Calculated properties

Task: estimate the v2-sregTM result for Rb2CrF5 (P4/mmm).
Answer: largest atomic spin magnetic moment 2.764 μB

Task: estimate the PET-OMat-S (machine-learned potential) result for In3Se4 (C2/m).
Answer: Hill shear modulus 15.36 GPa, VRH Young's modulus 40.40 GPa, VRH Poisson's ratio 0.315, longitudinal sound speed in the polycrystalline material 3.145 km/s, polycrystalline transverse sound velocity 1.635 km/s and θ_D from elastic constants 181.0 K

Q: What does PBEsol give for the (100) surface of IrF4 (Fdd2) (14.0 Å film)?
A: The E_surf is 0.6 J/m².

Task: estimate the PET-OMAD-S (machine-learned potential) result for NbAu4(101) (I4/mmm) (5.7 Å slab).
Answer: E_surf 1.4 J/m²

Task: estimate the HSE06 result for a neutral hafnium-site vacancy in HfPtSe2Te2 (P-3m1) (cell size N_atoms = 24).
Answer: mean density of states in a window of roughly ±0.4 eV centred on E_F 0.317 states/eV per atom

Task: estimate the HISS result for the (001) surface of V3Zn2N (P4132) (4.9 Å film).
Answer: calculated E_g 0.0 eV

Q: What does r2SCAN+SOC give for the (10-11) surface of Mg2Sc2Pt3 (R-3m) (11.6 Å film) (remark: doubtful: it includes the strain energy of another functional's geometry)?
A: The E_surf is 1.5 J/m².

Task: estimate the HSE06 result for gallium incorporated on the aluminum sublattice in NbCo3Ni3Al (Amm2) (1-in-4 replacement).
Answer: mean density of states in a window of roughly ±0.4 eV centred on E_F 0.364 states/eV per atom, spin polarisation in the vicinity of the Fermi level -21.57 %, total spin magnetic moment of the cell 19.57 μB and largest atomic spin magnetic moment 1.938 μB

Q: What does MACE-MPA-0+D3(BJ) (machine-learned potential) give for RbHgBiBr6 (P312)?
A: The compression modulus is 14 GPa.

Task: estimate the HSE06 result for MgPd7Sb2As2(001) (C2/m) (15.0 Å slab).
Answer: WF 4.7 eV

Task: estimate the PBEsol result for Ta5Ti (P-6m2) (remark: doubtful: the cell and its end members may not have kept one structure).
Answer: ΔH_mix from the P6/mmm end members Ti and Ta 4.385 meV/atom

Q: What does HSE06 give for yttrium tantalate(100) (Pmn2_1) (5.3 Å slab)?
A: The electron affinity (EA) is 2.4 eV.

Q: What does PBEsol give for Hf4AuZnN2(11-20) (P-6m2) (8.0 Å slab)?
A: The WF is 3.4 eV.

Q: What does GW (G₀W₀@r2SCAN) give for La2Cu2SO3 (R-3m)?
A: The calculated E_g is 2.9 eV.

Task: estimate the r2SCAN+rVV10 result for Cr substituting for Mo in WMoS2Te2 (R3m) (1 in 4) (remark: doubtful).
Answer: total spin magnetic moment of the cell 0.222 μB and largest atomic spin magnetic moment 1.922 μB

Task: estimate the PET-OMat-S (machine-learned potential) result for LaCu2Au (Cmcm).
Answer: formation energy -0.3 eV per atom

Task: estimate the PET-OMat-S (machine-learned potential) result for Ca4Au3Bi (R-3m).
Answer: Hill shear modulus 20.20 GPa, VRH Young's modulus 52.27 GPa, elastic modulus C11 74.75 GPa, elastic modulus C12 31.34 GPa, elastic modulus C13 30.13 GPa and elastic modulus C33 53.16 GPa

Q: What does LAK give for molybdenum incorporated on the vanadium sublattice in Mg3VO4 (Pm-3m) (1-in-4 replacement)?
A: The total spin magnetic moment of the cell is 0.999 μB and the largest atomic spin magnetic moment is 2.588 μB.

Task: estimate the r2SCAN+rVV10 result for Cr substituting for W in WMo2VTe8 (P-6m2) (1 in 4).
Answer: a 3.563 Å, cell length c 28.18 Å, average distance from the dopant site to its 6 nearest neighbors 2.692 Å and relative change in volume per atom 0.160 %

Task: estimate the PBEsol result for the (100) surface of NaAgIn2Te4 (I-42m) (9.6 Å film).
Answer: E_surf 0.5 J/m²

Task: estimate the HSE06 result for ordered ScSe0.5S0.5 (R3m) (remark: doubtful: the average over energy may be far from the value at the Fermi level itself, and can even change the other way).
Answer: mean density of states in a window of roughly ±0.4 eV centred on E_F 0.218 states/eV per atom

Task: estimate the r²SCAN result for a neutral hafnium-site vacancy (site 2 of 2) in Hf2CSn (R3m) (cell size N_atoms = 28).
Answer: average outward displacement of the defect's nearest neighbors 0.103 Å and maximum displacement of a host atom from its unrelaxed position 0.105 Å

Q: What does PBEsol give for titanium incorporated on the hafnium sublattice in HfPd2Cu (Pmmn) (1-in-8 replacement)?
A: The energy of substitution is 0.5 eV.

Q: What does LDA give for Co2AgSn4(10-11) (R-3m) (10.7 Å slab)?
A: The mean density of states in a window of roughly ±0.2 eV centred on E_F is 0.765 states/eV per atom.